C11b WSi<sub>2</sub> with Cl substituted on Si sites at the (103)[010] symmetric tilt grain boundary, one solute atom per 1.00 nm² by r2SCAN (remark: not checked against measurements) → ΔE<sub>seg</sub> for the lowest-energy segregation site, bulk WSi<sub>2</sub> substitutional reference (negative = attractive) -1.64 eV